Computed values

r2SCAN ΔSCF on r2SCAN+rVV10 geometries gives a C atom (in C4H13N2OZr; bonded to 3 H and N; one of 4 alike) of the adsorbed product of the step O-Zr(NMe2)3* + H2O → O-Zr(NMe2)2(OH)* + HNMe2 (earlier: Zr(NMe2)4 binds at O-H and loses NMe2 as HNMe2) on amorphous InGaZnO₄ with a surface OH density of 6.9 nm⁻² (coverage 0.86 per nm²) (remark: not checked against measurements; one small patch, and a learned potential made the glass; the surface is metastable, as it has a lower form; the product may have lower forms) a shift in C 1s binding energy from C bonded to 3 H and N in gas-phase Zr(NMe2)4 (mean over 8 atoms) of -0.31 eV, an initial-state part of the C 1s shift (relative to C bonded to 3 H and N in gaseous Zr(NMe2)4, a mean over 8 such atoms) of 0.41 eV and a final-state effect on the C 1s BE shift relative to C bonded to 3 H and N in gaseous Zr(NMe2)4, an average over 8 such atoms of -0.72 eV.

r2SCAN predicts that the (110) surface of zirconium mononitride (ZrN) (Fm3̄m, #225) (16.2 Å slab, relaxed in the 1×1 cell, cut between atomic planes 1.62 Å apart, with Zr and N outermost on both sides, for the outermost Zr atom) (remark: r2SCAN probably overstates the clean faces' magnetism) has an outward displacement from the ideal bulk position of -0.06 Å, a lateral displacement relative to the bulk-terminated position of 0.00 Å, a Bader charge of 1.60 e, a minimum Zr-N distance of 2.214 Å and an on-site magnetic moment m of 0.24 Bohr magnetons.

r2SCAN predicts that scandium trialuminide (Al₃Sc) (Pm3̄m, #221) (L12 structure, in biaxial tension in (100), equal strains in the plane, free along its normal) has a small-strain biaxial modulus of 230 GPa.

HSE06 gives the complex formed by the H interstitial and substitutional Ti on the Hf site in zircon-type hafnium orthosilicate (in its lowest form at each charge) (remark: the supercell may bias an open shell's anisotropy; not checked against measurements) a slope of the defect formation energy versus biaxial strain in the (001) plane (tensile positive) for charge state 0 of -13 meV/%, a lowest slope of formation energy vs. tensile strain among defect orientations, uniaxial stress along [100], charge 0 of -31 meV/% and a rate of change of the formation energy with uniaxial-stress tensile strain along [100], q = 0, highest value over orientations of 18 meV/%.

rev-vdW-DF2 predicts that a single S-for-Sc substitution in the terminating Sc plane of ScSi(010) (axes c < a < b, S relaxes off the site) (remark: metastable, as the impurity lies over 1 eV lower away from the site) has a vertical offset of S above the highest atoms of the clean substrate of 0.53 Å, a S off-centering distance of 1.52 Å, a r(S–nearest Si) of 2.33 Å, a r(S–nearest Sc) of 2.48 Å, a S Bader charge of -1.15 e and a greatest distance moved by a host atom of 0.19 Å.

HSE06 gives an adatom of F on the S face of free-standing Janus 2H-WSSe monolayer (remark: not checked against measurements) a binding energy of the free neutral atom to the sheet (positive if bound) of 1.01 eV.

ωB97X-D3(BJ) gives GaF₃ + SiHCl₃ → Ga(SiCl₃)F₂ + HF (silylation, gas phase) a r(Ga–F) of the reacting bond in the first reactant of 1.73 Å, a MBO(Ga–F) for the reacting bond in the first reactant of 1.06, a Hirshfeld charge of Ga in the first reactant of 0.83 e, a H–Si bond length (reacting bond, second reactant) of 1.47 Å and a Mayer bond order of the second reactant's reacting hydrogen–silicon bond of 0.94.

LAK on r2SCAN geometries predicts that a Ga atom (neighbours O at 1.80, 1.85, 1.85 and 1.91 Å; nearest metal Zn at 2.85 Å; 2.08 Å from the defect) at an O vacancy (charge +2; the missing O was bonded to 3 Ga and 1 Zn; nearest metals Ga at 2.1 Å, Ga at 2.3 Å, Ga at 2.3 Å, Zn at 2.4 Å and Ga at 3.0 Å) in amorphous In-Ga-Zn oxide (In:Ga:Zn = 1:3:2) (remark: such values missed their lab check; a learned potential made the glass; the sign means little, as η is near 1) has a nuclear quadrupole coupling constant C_Q of ⁷¹Ga of -21.8 MHz and an electric field gradient asymmetry parameter of 0.96.

RPBE ΔSCF on r2SCAN+rVV10 geometries gives a Se atom (bonded to 2 H, and to Ti of the surface) of intact adsorbed H2Se on bare C54-TiSi2(001) (coverage 0.64 per nm²) (remark: not checked against measurements; the thin slab distorts; the surface is metastable, as it has a lower form; at best metastable, as a reacted form is lower) a work-function-corrected Se 3d5/2 binding energy shift vs. Se with 2 bonded H neighbours in H₂Se vapour (Φ of the adsorbate-free surface added) of -2.34 eV.

RPBE gives lateral Cu diffusion within the coincidence-lattice interface of Al(111) on Ti-terminated TiN(111) (matched at 13:12 surface cells, rotated by 16.1°, TiN strained by -1.7% and -1.7%) (remark: the same calculation in r2SCAN missed its lab check; an idealized interface) an energy difference between substitutional Cu and the most stable state of Cu there of 0.00 eV, an energy of the Cu–vacancy pair on the Al lattice sites above the Cu ground-state configuration there of 0.48 eV and a relative stability of the Cu interstitial/interstitialcy (energy above the lowest-energy Cu state there) of 0.62 eV.

HSE06 ΔSCF on r2SCAN+rVV10 geometries predicts that a Ta atom (bonded to 5 N) of intact adsorbed Ta(NMe2)5 on surface-fluorinated (1̄11)-oriented monoclinic HfO₂ (fluorine areal density 18.3 nm⁻²) (coverage 0.76 per nm²) (remark: its lab check passed, but had no case like this; the surface is metastable, as it has a lower form; its calibration, in a metal, may not carry over; a bond of the surface opens; less sure for a transition metal in a compound) has a BE(Ta 4f7/2) relative to E_vac of the surface prior to adsorption (single-line experimental calibration) of 32.90 eV.

HSE06 on r2SCAN geometries gives a Ga atom (bonded to 4 O; to 5 O without the defect; 3.80 Å from the defect) at an O vacancy holding one H (charge +1; as H on metal; the missing O was bonded to 1 In and 2 Ga; nearest metals Ga at 1.7 Å, In at 2.2 Å, Ga at 2.8 Å, Ga at 3.0 Å and Ga at 3.3 Å) in a-InGaO (In:Ga = 1:5) (remark: such values missed their lab check; a learned potential made the glass; includes a lasting rearrangement of the glass) a nuclear quadrupole coupling constant C_Q of ⁷¹Ga of 20.6 MHz.

HSE06 ΔSCF on r2SCAN geometries gives the complex formed by substitutional Ga on the Al site and substitutional C on the O site in corundum (aluminium oxide) (charge +2, atom: C with 2 O at 1.52 to 1.56 Å, 1 Ga at 1.98 Å and 2 Al at 2.05 to 2.13 Å, part of the defect) (remark: such values missed their lab check) a C 1s XPS chemical shift vs. C on the Al site (q = +1) of -5.04 eV.

HSE06 on r2SCAN geometries predicts that an O atom (bonded to 2 In and 2 Zn; 3.10 Å from the defect) at interstitial H (charge +1; as a hydroxyl; nearest metals Zn at 2.5 Å, Zn at 2.6 Å, Zn at 2.6 Å, Zn at 2.7 Å and Zn at 2.9 Å) in amorphous In-Zn oxide (In:Zn = 1:2) (remark: such values missed their lab check; a learned potential made the glass) has a C_Q(¹⁷O) of 1.50 MHz.

rev-vdW-DF2 predicts that SiH2Cl adsorbed on Si-terminated NbSi2(10-12) precovered with 3.9 N(CH3)2 per nm² (1.53 nm² cell) (remark: this method missed its lab check on clean surfaces) has a ΔEf (vs. SiH₄(g), HCl(g), H₂(g)) of -1.50 eV and a ΔE_ads relative to the clean surface (positive = weaker adsorption) of 0.28 eV.

PBEsol on r2SCAN+rVV10 geometries predicts that an unsupported 6-cation-layer Hf₀.₅Zr₀.₅O₂ (101) slab cleaved from the tetragonal P42/nmc phase (indexed on a 3.6 × 3.6 × 5.2 Å cell, Hf and Zr in alternate planes, with 2 H2O taken up on each face, doped with 1 Si for Hf per 45 Å² cell, dopants in the second cation layer at the face with the higher vacuum level before doping) (remark: the same calculation in r2SCAN+rVV10 missed its lab check) has a segregation energy E_seg with respect to the middle of the film (negative values favor segregation) of -0.323 eV per Si.

RPBE on r2SCAN geometries gives Ta dissolved in rhodium aluminide (RhAl) (Pm3̄m, #221) (rich limits set by the pure elements or spontaneous vacancies, ignoring other compounds) (remark: the same calculation in r2SCAN missed its lab check; may not be converged with the cell's size; this route is in doubt) a Rh-rich equilibrium activation enthalpy of diffusion via V_Al, with its most stable site as the zero of energy of 2.93 eV and an equilibrium activation energy for diffusion by the Al vacancy mechanism, relative to its most stable site (Al-rich limit) of 4.55 eV.

r2SCAN+rVV10 gives the band of the wag of CH2 bonded to C and Si (mixed with the bend of NH bonded to two Si; one mode per cell) at the reacting site after the step N-H* + Si(nPr)(OMe)3 → N-Si(nPr)(OMe)2* + MeOH on β-Si₃N₄(0001) covered with NH₂ (6.0 nm⁻²) and NH (6.0 nm⁻²) (1.5 nm² cell) (remark: not checked against measurements; the product may have lower forms) an infrared band strength per cell for out-of-plane polarisation of 28 km/mol.

rev-vdW-DF2 predicts that IrCp(CO)2 adsorbed on Ir(211) precovered with 1.6 (Cp) per nm² (1.82 nm² cell) (remark: this method missed its lab check on clean surfaces) has a ΔE_ads (negative for stable adsorption) of -4.60 eV.

HSE06 on r2SCAN+rVV10 geometries predicts that Y-doped antipolar orthorhombic Pbca HfO₂ with 12.5% Y on the cation sites and 3.12% charge-compensating O vacancies on the O sites (clamped to the polar phase's (001) plane at -2% biaxial strain, in its own lowest orientation, one quasi-random Hf28Y4O62 cell) (remark: not checked against measurements) has an energy relative to the polar orthorhombic Pca2_1 film of -39.5 meV per formula unit.

transition-state theory on r2SCAN+rVV10 predicts that the reaction O-H* + O-SiMe(OMe)2* → (O)2SiMe(OMe)* + MeOH (later ligand exchange; following O-H* + SiMe(OMe)3 → O-SiMe(OMe)2* + MeOH; the grafted Si is bonded to one O of the surface) on amorphous SiO₂ surface with 4.1 OH groups per square nanometer (1.45 nm² cell) (remark: this method missed its lab check on barriers; one patch of a glass that a learned potential made) has a decadic logarithm of the unimolecular rate constant in s⁻¹ for barrier crossing at 100 °C of -2.5, a decadic logarithm of the unimolecular rate constant in s⁻¹ for barrier crossing at 200 °C of 0.4, a decadic logarithm of the unimolecular rate constant in s⁻¹ for barrier crossing at 300 °C of 2.3 and a decadic logarithm of the unimolecular rate constant in s⁻¹ for barrier crossing at 400 °C of 3.7.

HSE06 predicts that one water molecule incorporated either molecularly or dissociatively (two OH) in amorphous GaZnO of composition Ga:Zn = 5:1 (remark: a learned potential made the glass; not checked against measurements, and a related check on crystals missed) has a standard deviation over sites beside voids of the energy of two hydroxyls relative to the undissociated molecule of 0.26 eV.

HSE06 on r2SCAN+rVV10 geometries gives layered h-AlN (constrained flat) with 16.7% Y on the cation sublattice and the dopants restricted to every other c-plane (stress-free, Al40Y8N48 cell) (remark: not checked against measurements) an energy relative to the wurtzite phase of 253.1 meV per formula unit.

HSE06 on r2SCAN geometries gives an In atom (bonded to 5 O at 2.06 to 2.21 Å) (the lower in coupling of 2 such) in amorphous In-Zn oxide (In:Zn = 5:1) (defect-free, quenched sample 6) (remark: such values missed their lab check, which had only other elements; a learned potential made the glass) a ¹¹⁵In C_Q of -221 MHz.

ωB97M-V/SMD//B3LYP-D4 gives the intermediate in the aqueous cleavage of the Ta-N bond of TaO(OH)2-NHTaO(OH)2 (a cluster model of the oxidised surface of a nitride of Ta) by HF (3 further explicit waters, etchant at 1 mol/L, a path on which the metal first binds the new group; at this point: with the bond whole and a new group other than water on the metal) a Wiberg bond index of the Ta–N bond to the leaving group of 0.41.

RPBE on r2SCAN geometries predicts that Zn diffusing by the vacancy mechanism in Al₃Ru₂ (I4/mmm, #139) (on Ru's site, paired with a vacancy of Ru) (remark: the same calculation in r2SCAN missed its lab check; an upper bound) has a diffusion activation energy at constant vacancy concentration of 2.70 eV.

PBE0-D3(BJ)/SMD//B3LYP-D4 predicts that B-O bond cleavage in the borosilicate glass cluster model BF₂-OSi(OH)₃ by two HF molecules in aqueous solution (3 further explicit waters, etchant at 1 mol/L, its parts already together, an alternative to the lowest path found, associative path) (remark: this method missed its lab check; rough, as a constrained structure stands in for a saddle) has a ΔG‡(25 °C, largest rise from reactants or any earlier minimum) of 84.1 kJ mol⁻¹.

r2SCAN-D4//ωB97X-D3(BJ) gives the gas-phase dissociative ionization e⁻ + PH2(NMe2) → PH2 + NMe2⁺ (rearranged) + 2 e⁻ (remark: not checked against measurements) a reaction threshold energy from thermochemistry at 0 K of 8.46 eV.

optB86b-vdW on r2SCAN geometries predicts that substitutional Sb on the N site in diniobium nitride (Nb₂N) (P3̄1m, #162) (the lowest of the inequivalent sites, rich limits set by the pure elements or spontaneous vacancies, ignoring other compounds) (remark: not checked against measurements) has a defect formation energy of dissolved Sb, Nb-rich chemical potentials, bulk Sb reference of 5.71 eV and a defect formation energy of dissolved Sb, N-rich chemical potentials, bulk Sb reference of 8.86 eV.

RPBE gives a single Ge adatom on Zr(0001) (remark: not checked against measurements; the program warned about an electronic state; the slab's magnetism may be an artefact) an energy of adsorption from the free atom (negative for stable adsorption) of -4.120 eV.

HSE06-D3(BJ)//r2SCAN+rVV10 predicts that the etch step *PH2 + *PH → *P + PH3(g) (PH3 forming from PH2 and a neighbouring PH; once the site has reacted with 3 HBr) on bare GaP(110) (1.25 nm² cell) (remark: not checked against measurements; the initial surface may have a lower form; the product's form varies between like surfaces) has an energy of reaction to form the isolated products of 2.45 eV and an E(adsorbed products) − E(reactants), before desorption of 1.25 eV.

r2SCAN gives an O atom (bonded to 4 Zn at 1.89 to 2.03 Å) in amorphous In-Zn oxide (In:Zn = 2:1) (defect-free, quenched sample 6) (remark: such values missed their lab check; a learned potential made the glass) a C_Q(¹⁷O) of 3.24 MHz and an electric field gradient asymmetry parameter of 0.20.